Simulation summary

We ran r2SCAN+rVV10 on Ca3SiO(110) on top of KHoS2(0001) and found that its ideal work of separation (W_sep) is 0.769 J m-2, its smallest cross-interface atomic separation is 2.44 Å and its interfacial dipole energy is 3.37 eV.
When P63/mmc Co(0001) on F-43m AlSb(111)B, fit 2 is calculated with r2SCAN+rVV10 with HSE06 band edges (remark: this method failed a lab check: a barrier's change between two metals on one substrate), the Φ_Bn is 1.09 eV and the Φ_Bp is 0.466 eV.
When In(110) on top of Sr4As2O(001) is calculated with r2SCAN+rVV10, the smallest cross-interface atomic separation is 2.81 Å and the interfacial dipole energy is 1.60 eV.
When the Y3Si5/InAs(001) contact is calculated with r2SCAN with HSE06 band edges (remark: this method failed a lab check: a barrier's change between two contacts on one III–V crystal; this method failed a lab check: a barrier's change between two nitrides or other such compounds on Si or Ge), the Φ_Bn is -0.564 eV and the Φ_Bp is 0.813 eV.
When FePd(001) on top of SrTiO3(100) is calculated with r2SCAN+rVV10 (remark: this method failed a lab check: work of separation), the ideal work of separation (W_sep) is 3.10 J m-2.
We ran r2SCAN+rVV10 on BaNbO3(111) on top of AlF3(0001), fit 4 (remark: this method failed a lab check: work of separation) and found that its ideal work of separation (W_sep) is 2.33 J m-2.
We ran r2SCAN+rVV10 on AlF3(01-12) on top of SiO2(001) [P4_12_12] and found that its smallest cross-interface atomic separation is 1.67 Å.
When wurtzite ZnO [P63mc] (partner: Pt(111)) is calculated with a learned potential, on a structure that it relaxed and DFT didn't, the work of adhesion to Pt(111) from a machine-learning potential (structure relaxed with the potential, not with DFT) is 1.35 J m-2, the wetting ratio with the platinum (111) surface predicted by a machine-learning force field on a geometry optimised by that force field and not by DFT is 0.31 and the interface energy with Pt(111) from a machine-learned potential (structure relaxed with that potential, not DFT) is 2.07 J m-2.